When the point defect Zn_i in alpha-gallium oxide (net charge +2 e) is calculated with r²SCAN, the on-site force constant of Zn (softest direction) is 11.3 eV/Å², the on-site force constant of Zn (intermediate direction) is 11.3 eV/Å² and the on-site force constant of Zn (stiffest direction) is 22.5 eV/Å². We ran PBEsol on HfO2 (Pca21) (polar orthorhombic structure, axes b < c < a, in tension along [100], other stresses relaxed) (remark: not checked against measurements; the functionals may not fail in the same way) and found that its engineering tensile strain at the peak stress is 5.6 %. When the etch step (*Si)Si(OH)3 + H2O(g) → *SiH + Si(OH)4(g) (H2O breaking the last Si-Si back bond; once the site has reacted with 2 H2O) on H/Si0.5Ge0.5(100)-(2×1) at a coverage of one H on each dimer atom (at the Si initially coordinated to three O (1.63, 1.64, 1.64 Å) and one Si (2.35 Å), cleavage of its 2.35 Å bond, 1.22 nm² surface cell) is calculated with r²SCAN+rVV10 (remark: its k-points omit Γ, so the gap may be too wide; may include the relief of strain in an etched pit; one random arrangement of the alloy), the highest occupied level of the slab (after the step, with any gaseous product gone, relative to vacuum) is -5.07 eV and the lowest unoccupied level of the slab (after the step, with any gaseous product gone, relative to vacuum) is -3.25 eV. When a shorted FeCAP made of (001)-oriented Pca21 ZrO2 and (111)-oriented, titanium-terminated TiN electrodes (8 cation planes thick, rock-salt TiN strained to fit the film, abrupt single-domain model, polarization counted from cubic fluorite, with 1/2 O added and 1/2 H added for each outermost cation at its top interface) is calculated with RPBE on r²SCAN+rVV10 geometries (remark: not checked against measurements; a band edge is near the Fermi level in r2SCAN+rVV10, so carriers may spill into the film; electrons in the film probably pin an interface's barrier; such voltages were far off in lab checks, mostly with the wrong sign), the built-in voltage (top electron barrier minus bottom, at zero displacement field) is 0.21 V.